Task: estimate the GGA-PBE result for SnSiO4 [No. 4].
Answer: lowest optical phonon frequency at Γ (imaginary shown as negative) -38.13 1/cm and mean electronic dielectric constant ε_∞ 2.583

Task: estimate the GGA-PBE result for ScInGaN3 [No. 11].
Answer: lowest optical phonon frequency at Γ (imaginary shown as negative) 101.0 1/cm

Task: estimate the GGA-PBEsol result for InGaBi2 [No. 156].
Answer: lowest optical phonon frequency at Γ (imaginary shown as negative) 19.97 1/cm

Q: What does PET-MAD-S 1.6 (machine-learned potential) give for Au4N3F3 [No. 5]?
A: The lowest optical phonon frequency at Γ (imaginary shown as negative) is -133.2 1/cm.

Task: estimate the PBEsol+D3(BJ) result for Zn2PBr [No. 156].
Answer: lowest optical phonon frequency at Γ (imaginary shown as negative) 61.20 1/cm

Task: estimate the GGA-PBEsol result for TaW6 [No. 69].
Answer: lowest optical phonon frequency at Γ (imaginary shown as negative) 55.89 1/cm

Task: estimate the GGA-PBE result for InGa4As3Sb2 [No. 44].
Answer: lowest optical phonon frequency at Γ (imaginary shown as negative) 39.09 1/cm

Q: What does MEAM (force field) give for Fe4Ni [No. 12]?
A: The lowest optical phonon frequency at Γ (imaginary shown as negative) is 128.4 1/cm.

Task: estimate the PET-MAD-S 1.6 (machine-learned potential) result for HfZrNbN3 [No. 44].
Answer: lowest optical phonon frequency at Γ (imaginary shown as negative) 40.48 1/cm

Q: What does PET-OMat-S (machine-learned potential) give for Ga2AlB2P5 [No. 160]?
A: The lowest optical phonon frequency at Γ (imaginary shown as negative) is 62.74 1/cm.

Q: What does SevenNet-0 (machine-learned potential) give for Hf3ZrN4 [No. 44]?
A: The lowest optical phonon frequency at Γ (imaginary shown as negative) is 103.6 1/cm.

Q: What does PBE+D3(BJ) give for Sb2STe2 [No. 160]?
A: The lowest optical phonon frequency at Γ (imaginary shown as negative) is 51.94 1/cm.

Q: What does MEAM (force field) give for FeCo2Ni2 [I4/mmm]?
A: The lowest optical phonon frequency at Γ (imaginary shown as negative) is 117.4 1/cm.

Task: estimate the PET-OMat-S (machine-learned potential) result for Nb2GeS [No. 44].
Answer: lowest optical phonon frequency at Γ (imaginary shown as negative) 136.2 1/cm

Task: estimate the PET-OMat-S (machine-learned potential) result for NbCo2Al [No. 123].
Answer: lowest optical phonon frequency at Γ (imaginary shown as negative) 160.9 1/cm

Task: estimate the GGA-PBE result for Ta2Mo3 [Fmmm].
Answer: lowest optical phonon frequency at Γ (imaginary shown as negative) 80.11 1/cm

Task: estimate the SevenNet-0+D3(BJ) (machine-learned potential) result for YScN2 [No. 123].
Answer: lowest optical phonon frequency at Γ (imaginary shown as negative) 190.2 1/cm

Q: What does MEAM (force field) give for PtCu4 [Immm]?
A: The lowest optical phonon frequency at Γ (imaginary shown as negative) is 81.02 1/cm.

Q: What does MACE-MPA-0 (machine-learned potential) give for Ga2AlBi3 [No. 119]?
A: The lowest optical phonon frequency at Γ (imaginary shown as negative) is 45.67 1/cm.

Q: What does PET-MAD-S 1.6+D3(BJ) (machine-learned potential) give for Hf2TiSnS8 [No. 8]?
A: The lowest optical phonon frequency at Γ (imaginary shown as negative) is 43.92 1/cm.

Task: estimate the MACE-MPA-0 (machine-learned potential) result for Fe2CoNi [No. 51].
Answer: lowest optical phonon frequency at Γ (imaginary shown as negative) 114.5 1/cm

Q: What does PET-OMAD-S (machine-learned potential) give for BiSb3S2Te4 [No. 8]?
A: The lowest optical phonon frequency at Γ (imaginary shown as negative) is 39.29 1/cm.

Task: estimate the r²SCAN result for YSc2N3 [No. 71].
Answer: lowest optical phonon frequency at Γ (imaginary shown as negative) 144.3 1/cm

Q: What does GGA-PBEsol give for Ta2NbRu3 [P4/mmm]?
A: The lowest optical phonon frequency at Γ (imaginary shown as negative) is 68.72 1/cm.

Q: What does SevenNet-l3i5+D3(BJ) (machine-learned potential) give for In2SeS [R3m]?
A: The lowest optical phonon frequency at Γ (imaginary shown as negative) is 32.04 1/cm.

Q: What does PET-MAD-S 1.6+D3(BJ) (machine-learned potential) give for In2CS [No. 156]?
A: The lowest optical phonon frequency at Γ (imaginary shown as negative) is 70.82 1/cm.

Q: What does GGA-PBEsol give for HgZn2Se3 [Imm2]?
A: The lowest optical phonon frequency at Γ (imaginary shown as negative) is 33.54 1/cm.

Task: estimate the PET-OMat-S (machine-learned potential) result for Ti3WCN [No. 44].
Answer: lowest optical phonon frequency at Γ (imaginary shown as negative) 147.0 1/cm

Task: estimate the GGA-PBEsol result for Hg5SSe4 [R3m].
Answer: lowest optical phonon frequency at Γ (imaginary shown as negative) 17.20 1/cm

Q: What does GGA-PBE give for ScHfRu2 [No. 123]?
A: The lowest optical phonon frequency at Γ (imaginary shown as negative) is 111.2 1/cm.

Task: estimate the PET-MAD-S 1.6 (machine-learned potential) result for Si3GeSn2 [No. 119].
Answer: lowest optical phonon frequency at Γ (imaginary shown as negative) 71.91 1/cm

Q: What does GGA-PBE give for CdMnTe2 [P-3m1] (remark: not the ground state)?
A: The lowest optical phonon frequency at Γ (imaginary shown as negative) is 57.81 1/cm.